Computed values

r²SCAN gives a (11-20) slab of Hf2N4VZr (R3m, No. 160) (6.3-Å-thick slab) a N(E) within ~0.2 eV of EF of 0.398 states/eV per atom. N12 gives the (101) surface of Ti4GeSi (P4/mcc) (3.9 Å film) a N(E) within ~0.2 eV of EF of 1.524 states/eV per atom. r²SCAN+rVV10 gives the (110) surface of Hf5MoFe4 (P4/mmm) (4.4 Å film) a N(E) within ~0.2 eV of EF of 1.036 states/eV per atom. GGA-PBEsol predicts that a (100) slab of LiO3 (Imm2, No. 44) (6.8-Å-thick slab) has a N(E) within ~0.2 eV of EF of 0.401 states/eV per atom. HSE predicts that a (100) slab of Ag2Ca3 (P4/mbm, No. 127) (12.0-Å-thick slab) has a N(E) within ~0.2 eV of EF of 0.563 states/eV per atom. r²SCAN predicts that a (10-10) slab of C3HfZr2 (P-3m1, No. 164) (8.5-Å-thick slab) has a N(E) within ~0.2 eV of EF of 0.533 states/eV per atom. LDA gives the (100) surface of MgAg2Cu (I-4m2) (7.9 Å film) a N(E) within ~0.2 eV of EF of 0.317 states/eV per atom. GGA-PBEsol predicts that Pt7Si2Zr (I4/mmm, No. 139) has a N(E) within ~0.2 eV of EF of 0.220 states/eV per atom, an arithmetic mean of the Voigt and Reuss shear moduli of 91.92 GPa, a Young's modulus (Voigt–Reuss–Hill average) of 244.5 GPa, an elastic stiffness coefficient c11 of 343.1 GPa, an elastic stiffness coefficient c12 of 215.0 GPa and an elastic stiffness coefficient c13 of 166.2 GPa. HSE gives Hf2Si2Ti (P4/mbm, No. 127) a N(E) within ~0.2 eV of EF of 0.526 states/eV per atom. r²SCAN predicts that a (100) slab of InPt2Sr2 (C2/c, No. 15) (9.9-Å-thick slab) has a N(E) within ~0.2 eV of EF of 0.490 states/eV per atom. rev-vdW-DF2 gives a (10-10) slab of Al6Cu3Sr2 (P-62m, No. 189) (20.1-Å-thick slab) (remark: doubtful) a N(E) within ~0.2 eV of EF of 0.359 states/eV per atom. LDA gives a (010) slab of IrNi5Zn6 (Cmmm, No. 65) (12.2-Å-thick slab) a N(E) within ~0.2 eV of EF of 0.437 states/eV per atom. GGA-PBEsol gives AlCuPd2 (I4/mmm, No. 139) a N(E) within ~0.2 eV of EF of 0.236 states/eV per atom, a mean carrier speed at the Fermi energy of 9.981 10⁵ m/s, an arithmetic mean of the Voigt and Reuss shear moduli of 63.28 GPa, a Young's modulus (Voigt–Reuss–Hill average) of 170.2 GPa, an elastic stiffness coefficient c11 of 254.1 GPa and an elastic stiffness coefficient c12 of 131.5 GPa. r²SCAN predicts that a (111) slab of L12 Rh3V (4.3-Å-thick slab) has a N(E) within ~0.2 eV of EF of 1.308 states/eV per atom. r²SCAN+SOC predicts that a (110) slab of AuIn2Sc3 (P4/mmm, No. 123) (9.4-Å-thick slab) (remark: doubtful) has a N(E) within ~0.2 eV of EF of 0.826 states/eV per atom. optPBE-vdW gives a (101) slab of GeHf4Sn (P4/mcc, No. 124) (4.2-Å-thick slab) a N(E) within ~0.2 eV of EF of 1.271 states/eV per atom. LDA gives tetragonal C2Y (I4/mmm, No. 139) a N(E) within ~0.2 eV of EF of 0.259 states/eV per atom and a mean carrier speed at the Fermi energy of 9.286 10⁵ m/s. HSE06+D3(BJ) gives Nb2PdS4Se2 (C2/m, No. 12) a N(E) within ~0.2 eV of EF of 0.143 states/eV per atom. GGA-PBEsol gives a (100) surface slab of Au2CaSi2 (thickness ~11 Å, Cu replacing the outermost Au atoms) a N(E) within ~0.2 eV of EF of 0.437 states/eV per atom. WC gives the (010) surface of Sr4Ca3Zn2 (C2/m) (4.2 Å film) (remark: doubtful) a N(E) within ~0.2 eV of EF of 0.610 states/eV per atom. r²SCAN predicts that a (110) slab of MoNb2Ti (F-43m, No. 216) (9.1-Å-thick slab) has a N(E) within ~0.2 eV of EF of 1.257 states/eV per atom. r²SCAN gives a (110) slab of NbTaTi3 (C2/m, No. 12) (9.6-Å-thick slab) a N(E) within ~0.2 eV of EF of 1.475 states/eV per atom. r²SCAN+D3(BJ)+SOC predicts that an isolated sheet of Ga4S3Te3 (Cm, No. 8) (number of layers: 1) has a N(E) within ~0.2 eV of EF of 0.149 states/eV per atom. BEEF-vdW gives Ba2PtSi (R3m, No. 160) a N(E) within ~0.2 eV of EF of 0.702 states/eV per atom and a mean carrier speed at the Fermi energy of 2.787 10⁵ m/s.